First-principles data

Fe2Pb2OS2F2 (I4/mmm), biaxially strained by -1% in the (001) plane | PBEsol+DMFT | largest lasting moment of a d shell in the paramagnet: 3.766 μB | largest instantaneous moment of a d shell: 3.801 μB
Al3GaP2Bi2 (C2) | mBEEF (remark: doubtful: it includes the strain energy of another functional's geometry) | energy of mixing from Al2PBi and Ga2PBi in the I-42d structure: 3.013 meV/atom